We ran PBE+D3(BJ) on an atomically thin sheet of Sb₂SeTe₂ (R3m, No. 160) (2L) and found that its cleavage energy is 0.50 J/m².
We ran PET-OMAD-S+D3(BJ) (machine-learned potential) on an atomically thin sheet of ScBiSb₂Te₆ (Cm, No. 8) (3L) and found that its cleavage energy is 0.75 J/m².
When an atomically thin sheet of portlandite (CaH₂O₂) (3L) is calculated with MACE-MPA-0+D3(BJ) (machine-learned potential), the cleavage energy is 0.42 J/m².
When an atomically thin sheet of monoclinic InSe (2L) is calculated with r2SCAN+D3(BJ), the cleavage energy is 0.42 J/m².
We ran r2SCAN+rVV10 on an atomically thin sheet of C (Fmmm, No. 69) (3L) (remark: doubtful) and found that its cleavage energy is 0.44 J/m².
When an atomically thin sheet of rhombohedral CrBr₃ (2L) is calculated with DFT (LDA), the cleavage energy is 0.24 J/m².
When an atomically thin sheet of orthorhombic SiP (1L) is calculated with rev-vdW-DF2, the cleavage energy is 0.32 J/m².
We ran PET-OMat-S+D3(BJ) (machine-learned potential) on an atomically thin sheet of Mo₂SSe₃ (P2/m, No. 10) (1L) and found that its cleavage energy is 0.54 J/m².